{"formula": "CoPtNi4Al8", "sg": "P2/m", "xc": "DFT (r2SCAN)", "density [g/cm³]": 6.299, "mean distance to the nearest neighbour [Å]": 2.417, "lattice constant a [Å]": 6.920, "lattice constant b [Å]": 4.054, "lattice constant c [Å]": 7.041, "β of the conventional cell [°]": 109.9}
{"formula": "TiNb3SSe7", "sg": "Pm", "xc": "r²SCAN+D3(BJ)", "density [g/cm³]": 5.745, "mean distance to the nearest neighbour [Å]": 2.558, "lattice constant a [Å]": 5.981, "lattice constant b [Å]": 3.446, "lattice constant c [Å]": 12.78, "β of the conventional cell [°]": 90.31}
{"formula": "ordered Hf₀.₇₅Ti₀.₂₅RhGe", "sg": "Pm, #6", "xc": "DFT (r2SCAN)", "density [g/cm³]": 11.09, "mean distance to the nearest neighbour [Å]": 2.569, "lattice constant a [Å]": 6.488, "lattice constant b [Å]": 3.945, "lattice constant c [Å]": 7.522, "β of the conventional cell [°]": 90.23}
{"formula": "Na₂BeGeO₄", "sg": "I4̄, #82", "xc": "DFT (r2SCAN)", "density [g/cm³]": 3.578, "mean distance to the nearest neighbour [Å]": 1.834, "lattice constant a [Å]": 4.978, "lattice constant c [Å]": 7.178, "mean distance from the Na site to its 4 nearest neighbours [Å]": 2.323}
{"formula": "Nb₂WGe₂Si₄", "sg": "C2/m, #12", "xc": "DFT (r2SCAN)", "density [g/cm³]": 7.844, "mean distance to the nearest neighbour [Å]": 2.654, "lattice constant a [Å]": 12.82, "lattice constant b [Å]": 3.290, "lattice constant c [Å]": 8.148, "β of the conventional cell [°]": 129.4}
{"formula": "Pt₅Ir₄", "sg": "I4/mmm, #139", "xc": "DFT (PBEsol)", "density [g/cm³]": 22.12, "mean distance to the nearest neighbour [Å]": 2.720, "lattice constant a [Å]": 8.232, "lattice constant c [Å]": 3.866, "mean distance from the Ir site to its 12 nearest neighbours [Å]": 2.736}
{"formula": "NiPt₄RuSi₄", "sg": "Amm2, #38", "xc": "DFT (r2SCAN)", "density [g/cm³]": 12.25, "mean distance to the nearest neighbour [Å]": 2.436, "lattice constant a [Å]": 7.348, "lattice constant b [Å]": 3.191, "lattice constant c [Å]": 12.17, "mean distance from the Si site to its first shell of neighbours [Å]": 2.489}
{"formula": "cerium fluorosulfide", "sg": "P6₃/mmc, #194", "xc": "DFT (PBEsol)", "density [g/cm³]": 5.899, "mean distance to the nearest neighbour [Å]": 2.562, "lattice constant a [Å]": 4.051, "lattice constant c [Å]": 7.572, "mean distance from the Ce site to its 3 nearest neighbours [Å]": 2.339, "measured": "CeSF (tetragonal PbFCl type, P4/nmm): density = 5.678 g/cm³ (X-ray density)"}
{"formula": "ZnSbP", "sg": "R3m, #160", "xc": "DFT (PBEsol)", "density [g/cm³]": 6.079, "mean distance to the nearest neighbour [Å]": 2.589, "lattice constant a [Å]": 3.674, "lattice constant c [Å]": 15.29, "mean distance from the Zn site to its 13 nearest neighbours [Å]": 3.183}
{"formula": "ordered Cd₀.₅Zn₀.₅Se₀.₅Te₀.₅", "sg": "R3m, #160", "xc": "DFT (PBEsol)", "density [g/cm³]": 5.679, "mean distance to the nearest neighbour [Å]": 2.588, "lattice constant a [Å]": 4.274, "mean distance from the Cd site to its 4 nearest neighbours [Å]": 2.713}
{"formula": "SnSe", "sg": "Pm-3m", "xc": "DFT (r2SCAN)", "density [g/cm³]": 6.648, "mean distance to the nearest neighbour [Å]": 3.177, "lattice constant a [Å]": 3.669, "mean distance from the Sn site to its 8 nearest neighbours [Å]": 3.177, "measured": "SnSe (orthorhombic, Pnma): density = 6.19 g/cm³"}
{"formula": "Ni₇PdPtMn₃", "sg": "Fmmm, #69", "xc": "DFT (PBEsol)", "density [g/cm³]": 10.45, "mean distance to the nearest neighbour [Å]": 2.509, "lattice constant a [Å]": 7.190, "lattice constant b [Å]": 7.196, "lattice constant c [Å]": 21.56, "mean distance from the Mn site to its 12 nearest neighbours [Å]": 2.543}
{"formula": "Ru₂NdAsP", "sg": "I4mm, #107", "xc": "DFT (PBEsol)", "density [g/cm³]": 8.923, "mean distance to the nearest neighbour [Å]": 2.501, "lattice constant a [Å]": 4.073, "mean distance from the Nd site to its 22 nearest neighbours [Å]": 3.418}
{"formula": "PdRb₂F₃Cl", "sg": "Amm2, #38", "xc": "DFT (PBEsol)", "density [g/cm³]": 3.951, "mean distance to the nearest neighbour [Å]": 2.269, "lattice constant a [Å]": 3.796, "lattice constant b [Å]": 9.797, "lattice constant c [Å]": 8.360, "mean distance from the Rb site to its 6 nearest neighbours [Å]": 2.880}
{"formula": "PbSnTe2", "sg": "P4/mmm", "xc": "DFT (r2SCAN)", "density [g/cm³]": 7.163, "mean distance to the nearest neighbour [Å]": 3.229, "lattice constant a [Å]": 4.567, "lattice constant c [Å]": 6.459, "mean distance from the Te site to its 6 nearest neighbours [Å]": 3.229}
{"formula": "ZrNbMo2N4", "sg": "P-3m1", "xc": "DFT (r2SCAN)", "density [g/cm³]": 8.408, "mean distance to the nearest neighbour [Å]": 2.172, "lattice constant a [Å]": 2.978, "lattice constant c [Å]": 22.22, "mean distance from the Zr site to its 6 nearest neighbours [Å]": 2.297}
{"formula": "PtNbZr₂S₈", "sg": "Imm2, #44", "xc": "r²SCAN+D3(BJ)", "density [g/cm³]": 4.812, "mean distance to the nearest neighbour [Å]": 2.482, "lattice constant a [Å]": 3.519, "lattice constant b [Å]": 23.18, "lattice constant c [Å]": 6.151, "mean distance from the Pt site to its 6 nearest neighbours [Å]": 2.515}
{"formula": "SnIn₂Fe₆Sb", "sg": "P6̄m2, #187", "case": "AFM, alternating (112̄0) planes", "xc": "DFT (r2SCAN)", "density [g/cm³]": 7.761, "mean distance to the nearest neighbour [Å]": 2.540}
{"formula": "GaMo₂C", "sg": "C2/m, #12", "xc": "DFT (r2SCAN)", "density [g/cm³]": 8.517, "mean distance to the nearest neighbour [Å]": 2.235, "lattice constant a [Å]": 13.52, "lattice constant b [Å]": 3.010, "lattice constant c [Å]": 5.287, "β of the conventional cell [°]": 97.39, "measured": "GaMo2C (P63/mmc): density = 8.79 g/cm³ (theoretical density from lattice parameters)"}
{"formula": "SnTiO3", "sg": "I4/m", "xc": "DFT (r2SCAN)", "density [g/cm³]": 4.954, "mean distance to the nearest neighbour [Å]": 1.897, "lattice constant a [Å]": 12.39, "lattice constant c [Å]": 3.750, "mean distance from the Sn site to its 5 nearest neighbours [Å]": 2.408}
{"formula": "NaTiPO5", "sg": "C2/c", "xc": "hybrid DFT (HSE06)", "density [g/cm³]": 3.356, "mean distance to the nearest neighbour [Å]": 1.698, "lattice constant a [Å]": 6.654, "lattice constant b [Å]": 8.498, "lattice constant c [Å]": 7.025, "β of the conventional cell [°]": 115.0}
{"formula": "Cd6Zn", "sg": "R-3", "xc": "DFT (PBEsol)", "density [g/cm³]": 8.608, "mean distance to the nearest neighbour [Å]": 2.882, "lattice constant a [Å]": 7.691, "lattice constant c [Å]": 8.360, "mean distance from the Zn site to its 12 nearest neighbours [Å]": 3.045}
{"formula": "CoWGe", "sg": "Pnma, #62", "xc": "DFT (r2SCAN)", "density [g/cm³]": 13.21, "mean distance to the nearest neighbour [Å]": 2.396, "lattice constant a [Å]": 6.186, "lattice constant b [Å]": 3.625, "lattice constant c [Å]": 7.071, "mean distance from the W site to its 8 nearest neighbours [Å]": 2.684}
{"formula": "Fe₂Mn₇O₆", "sg": "C2/m, #12", "xc": "DFT (r2SCAN)", "density [g/cm³]": 5.592, "mean distance to the nearest neighbour [Å]": 2.018, "lattice constant a [Å]": 17.59, "lattice constant b [Å]": 2.847, "lattice constant c [Å]": 7.362, "β of the conventional cell [°]": 107.4}